Simulation summary

When a V_Ba center in Mg3Ba2F10 (#12) (Wyck. 4i, x/a = 0.11, y/b = 0, z/c = 0.72) is calculated with HSE06 (remark: further charges may be stable), the (0/−2) CTL above the VBM is 1.19 eV and the (0/−2) CTL below the CBM is 8.29 eV.

When Ni on Mg's site in Ba3MgSb2O9 (P63/mmc) is calculated with r2SCAN with HSE06 band edges, the (0/−2) CTL above the VBM is 4.42 eV and the (0/−2) CTL below the CBM is 0.40 eV.

We ran DD-RSH-CAM on a V_S center in cinnabar (HgS) (#154) (remark: further charges may be stable) and found that its (+2/0) CTL above the VBM is 1.00 eV and its (+2/0) CTL below the CBM is 1.36 eV.

When a V_Ta center in half-Heusler GaPtTa is calculated with HSE06, the (+1/0) CTL above the VBM is 0.64 eV, the (+1/0) CTL below the CBM is 0.99 eV, the (0/−1) CTL above the VBM is 0.74 eV, the (0/−1) CTL below the CBM is 0.89 eV, the (−1/−2) CTL above the VBM is 0.83 eV and the (−1/−2) CTL below the CBM is 0.80 eV.

We ran r2SCAN on Mg_Al-N_O in rhombohedral perovskite AlLaO3 (remark: Mg_Al–N_O(+1) is lower with its parts further apart) and found that its (+2/+1) CTL above the VBM is 0.57 eV and its (+1/−1) CTL above the VBM is 0.74 eV.

We ran HSE06 on a C_P center in CdAsP (#24) and found that its (+1/−1) CTL above the VBM is 0.45 eV and its (+1/−1) CTL below the CBM is 0.70 eV.

We ran r2SCAN+rVV10 with HSE06 band edges on germanium-site gadolinium in ordered GeSe₀.₈₇₅S₀.₁₂₅ (P-1, No. 2) (2i position, fractional coordinates 0.33, 0.73, 0.63) (remark: further charges may be stable; 4f levels left out) and found that its (+1/0) CTL above the VBM is 1.40 eV.

When interstitial S in monoclinic NaSbS2 (C2/c) is calculated with DD-RSH-CAM (remark: further charges may be stable), the (0/−2) CTL above the VBM is 1.23 eV and the (0/−2) CTL below the CBM is 0.59 eV.

We ran r2SCAN with HSE06 band edges on an O_F center in HfBa3F10 (#63) (8g site at (0.16, 0.6, 0.25)) and found that its (+3/+2) CTL above the VBM is 0.19 eV.

When a vanadium substitutional on Ca in fluorite CaF2 is calculated with r2SCAN with HSE06 band edges, the (0/−1) CTL above the VBM is 8.86 eV and the (0/−1) CTL below the CBM is 0.59 eV.

When a Rb_i center in Tl2Rb3I5 (#12) is calculated with HSE06 (remark: further charges may be stable), the (+1/0) CTL above the VBM is 2.43 eV and the (+1/0) CTL below the CBM is 1.37 eV.

When a Ni_In center in Al3InP4 (#215) is calculated with HSE06 (remark: further charges may be stable), the (0/−1) CTL above the VBM is 0.73 eV, the (0/−1) CTL below the CBM is 1.68 eV, the (−1/−2) CTL above the VBM is 2.07 eV and the (−1/−2) CTL below the CBM is 0.34 eV.

We ran HSE06 on a Bi_i center in BiAgF4 (#123) and found that its (+3/+2) CTL above the VBM is 2.70 eV, its (+3/+2) CTL below the CBM is 1.11 eV, its (+2/+1) CTL above the VBM is 2.87 eV and its (+2/+1) CTL below the CBM is 0.94 eV.

We ran HSE06 on a Cr_Ge center in Ca4GeP4 (#137) (remark: further charges may be stable) and found that its (+1/0) CTL above the VBM is 0.07 eV and its (+1/0) CTL below the CBM is 0.73 eV.

We ran r2SCAN with HSE06 band edges on a Co_Zr center in wurtsalt ZrZnN2 and found that its (+3/+2) CTL above the VBM is 0.29 eV.

We ran DD-RSH-CAM on a Ge_i center in Ba2Ge (#62) and found that its (+1/0) CTL above the VBM is 0.11 eV and its (+1/0) CTL below the CBM is 0.08 eV.